{"compound": "ReW2Ba2CsO12", "space_group": "P2/c, no. 13", "method": "r²SCAN", "elongation of the equilibrium shape": 1.17, "flatness of the equilibrium shape": 3.02, "share of the equilibrium shape on its main form of face [%]": 58, "mean surface energy of the equilibrium shape [J/m²]": 0.25, "formation energy of a 5 nm particle [eV per atom]": -2.544, "sphericity of the equilibrium shape": 0.72}
{"compound": "Mo4ZnSnB4", "space_group": "C222", "method": "r²SCAN", "formation energy [eV/atom]": -0.30}
{"compound": "Zn2Be3Ir4(001) slab", "space_group": "I4/mmm, no. 139", "method": "r²SCAN", "remark": "on (001), next to Zn", "barrier to splitting gaseous H2 in r2SCAN [eV]": 1.2, "transition-state energy for splitting H2 in r2SCAN [eV]": 1.20, "energy of H2's fragments side by side in r2SCAN [eV]": 0.68}
{"compound": "Bi2SeS2", "space_group": "P21/m, no. 11", "method": "r2SCAN+D4", "formation energy [eV/atom]": -0.42}
{"compound": "Pd5Fe2(51-1) slab", "space_group": "C2/c, no. 15", "method": "r²SCAN", "surface energy [J/m2]": 1.66}
{"compound": "MoBi22YAs8Se24", "space_group": "P1, no. 1", "method": "r2SCAN+rVV10", "density [g/cm³]": 7.40, "energy above competing phases [meV/atom]": 96, "cohesive energy [eV/atom]": 3.10}
{"compound": "ZnInSbTe", "space_group": "Pmn21", "method": "r²SCAN", "formation energy [eV/atom]": -0.38}
{"compound": "CuPF6", "space_group": "R-3", "method": "r2SCAN+rVV10", "shear modulus [GPa]": 7, "Young's modulus [GPa]": 20}